Simulation summary

Q: What does r2SCAN give for Ta3Mo4 (R-3m)?
A: The closest Mo–Mo contact distance is 2.71 angstrom and the Ta–Mo nearest-neighbor distance is 2.74 angstrom.

Q: What does r2SCAN give for La3GaSn2 (Pnma)?
A: The Ga–Sn nearest-neighbor distance is 2.80 angstrom, the La–Ga nearest-neighbor distance is 3.13 angstrom and the La–Sn nearest-neighbor distance is 3.27 angstrom.

Task: estimate the r2SCAN+rVV10 result for C15H16O2S (P-1).
Answer: H–O nearest-neighbor distance 1.00 angstrom, C–H nearest-neighbor distance 1.08 angstrom, C–O nearest-neighbor distance 1.24 angstrom, closest C–C contact distance 1.37 angstrom and C–S nearest-neighbor distance 1.71 angstrom

Q: What does r2SCAN give for ZrIr2In7 (I4/mmm)?
A: The Ir–In nearest-neighbor distance is 2.67 angstrom, the closest In–In contact distance is 3.14 angstrom and the Zr–In nearest-neighbor distance is 3.17 angstrom.

Task: estimate the r2SCAN result for Fr2Au2Tl (C2/c).
Answer: closest Au–Au contact distance 2.96 angstrom, Au–Tl nearest-neighbor distance 2.97 angstrom and Fr–Au nearest-neighbor distance 3.61 angstrom

Task: estimate the r2SCAN result for LaY (Pmmn).
Answer: La–Y nearest-neighbor distance 3.66 angstrom

Q: What does r2SCAN+U give for NiTcO5 (C2/c)?
A: The Tc–O nearest-neighbor distance is 1.71 angstrom and the Ni–O nearest-neighbor distance is 1.90 angstrom.

Task: estimate the r2SCAN+U result for CaV3(P2O7)2 (P2_1/c).
Answer: P–O nearest-neighbor distance 1.51 angstrom, V–O nearest-neighbor distance 2.11 angstrom and Ca–O nearest-neighbor distance 2.42 angstrom

Q: What does r2SCAN give for La13Mg2 (P-1)?
A: The La–Mg nearest-neighbor distance is 3.38 angstrom and the closest La–La contact distance is 3.50 angstrom.

Q: What does r2SCAN give for Sr3Au5 (Cmcm)?
A: The closest Au–Au contact distance is 2.77 angstrom and the Sr–Au nearest-neighbor distance is 3.18 angstrom.

Q: What does r2SCAN+U give for Ba4GdMn3O12 (R-3m)?
A: The Mn–O nearest-neighbor distance is 1.83 angstrom, the Gd–O nearest-neighbor distance is 2.22 angstrom and the Ba–O nearest-neighbor distance is 2.83 angstrom.

Task: estimate the r2SCAN result for Zr2CoZn16 (R3m).
Answer: closest Zn–Zn contact distance 2.47 angstrom, Co–Zn nearest-neighbor distance 2.55 angstrom, Zr–Co nearest-neighbor distance 2.90 angstrom and Zr–Zn nearest-neighbor distance 2.99 angstrom

Q: What does r2SCAN give for RbOsSbO6 (Imma)?
A: The Os–O nearest-neighbor distance is 1.89 angstrom, the Sb–O nearest-neighbor distance is 1.96 angstrom and the Rb–O nearest-neighbor distance is 3.10 angstrom.

Task: estimate the r2SCAN result for PbY2Si2S8 (Cc).
Answer: Si–S nearest-neighbor distance 2.10 angstrom, Y–S nearest-neighbor distance 2.71 angstrom and Pb–S nearest-neighbor distance 2.82 angstrom

Task: estimate the r2SCAN result for SrMg4Sn3 (P4/mmm).
Answer: closest Sn–Sn contact distance 2.86 angstrom, Mg–Sn nearest-neighbor distance 2.89 angstrom and Sr–Sn nearest-neighbor distance 3.68 angstrom

Q: What does r2SCAN give for Sc5RuIn2 (Pbam)?
A: The Sc–Ru nearest-neighbor distance is 2.65 angstrom and the Sc–In nearest-neighbor distance is 2.95 angstrom.

Q: What does r2SCAN give for Ba2AgCuS2F2 (P-4m2)?
A: The Ag–S nearest-neighbor distance is 2.57 angstrom, the Cu–S nearest-neighbor distance is 2.57 angstrom and the Ba–F nearest-neighbor distance is 2.62 angstrom.

Task: estimate the r2SCAN result for UZr4N5 (I4/m).
Answer: Zr–N nearest-neighbor distance 2.28 angstrom and U–N nearest-neighbor distance 2.30 angstrom

Task: estimate the r2SCAN result for NiGe14Si17 (Pm).
Answer: Ni–Si nearest-neighbor distance 2.20 angstrom, Ni–Ge nearest-neighbor distance 2.28 angstrom, closest Si–Si contact distance 2.34 angstrom and Ge–Si nearest-neighbor distance 2.38 angstrom

Q: What does r2SCAN+rVV10 give for PbIn2Br2Cl2 (C2/m)?
A: The Pb–Cl nearest-neighbor distance is 2.89 angstrom, the Pb–Br nearest-neighbor distance is 3.01 angstrom and the In–Br nearest-neighbor distance is 3.08 angstrom.

Task: estimate the r2SCAN+U+rVV10 result for TlCu(SO4)(OH) (P2_1/m).
Answer: H–O nearest-neighbor distance 0.97 angstrom, S–O nearest-neighbor distance 1.46 angstrom, Cu–O nearest-neighbor distance 1.90 angstrom and Tl–O nearest-neighbor distance 2.56 angstrom

Task: estimate the r2SCAN+rVV10 result for HgPdCl6 (P-31c).
Answer: Pd–Cl nearest-neighbor distance 2.33 angstrom and Hg–Cl nearest-neighbor distance 2.67 angstrom

Q: What does r2SCAN+rVV10 give for Rb3Pb2Br5Cl2 (I4/mmm)?
A: The Pb–Cl nearest-neighbor distance is 2.76 angstrom, the Pb–Br nearest-neighbor distance is 2.94 angstrom, the Rb–Cl nearest-neighbor distance is 3.14 angstrom and the Rb–Br nearest-neighbor distance is 3.66 angstrom.

Task: estimate the r2SCAN result for Pd2HfAl (P63/mmc).
Answer: Pd–Al nearest-neighbor distance 2.57 angstrom and Pd–Hf nearest-neighbor distance 2.83 angstrom

Task: estimate the r2SCAN+rVV10 result for MgMoPoO6 (P21212).
Answer: Mo–O nearest-neighbor distance 1.73 angstrom, Po–O nearest-neighbor distance 2.01 angstrom and Mg–O nearest-neighbor distance 2.05 angstrom

Task: estimate the r2SCAN+rVV10 result for Ba2TeS (Pmmn).
Answer: Ba–S nearest-neighbor distance 3.18 angstrom and Ba–Te nearest-neighbor distance 3.39 angstrom

Q: What does r2SCAN+rVV10 give for S2O5F2 (P-42_1c)?
A: The S–O nearest-neighbor distance is 1.41 angstrom and the S–F nearest-neighbor distance is 1.54 angstrom.

Q: What does r2SCAN give for Sc2NiAg (Fm-3m)?
A: The Sc–Ag nearest-neighbor distance is 2.85 angstrom and the Sc–Ni nearest-neighbor distance is 2.85 angstrom.

Task: estimate the r2SCAN result for Cu4SnSb (F-43m).
Answer: closest Cu–Cu contact distance 2.55 angstrom, Cu–Sb nearest-neighbor distance 2.99 angstrom and Cu–Sn nearest-neighbor distance 2.99 angstrom

Q: What does r2SCAN give for ordered SrIn0.2Ga0.8 (P4/mmm)?
A: The Sr–Ga nearest-neighbor distance is 3.37 angstrom and the Sr–In nearest-neighbor distance is 3.50 angstrom.

Task: estimate the r2SCAN result for Mg2IrSn2 (C2/m).
Answer: Ir–Sn nearest-neighbor distance 2.65 angstrom and Mg–Ir nearest-neighbor distance 2.79 angstrom

Q: What does r2SCAN+rVV10 give for PbMg2Cl6 (P-31m)?
A: The Mg–Cl nearest-neighbor distance is 2.50 angstrom and the Pb–Cl nearest-neighbor distance is 2.89 angstrom.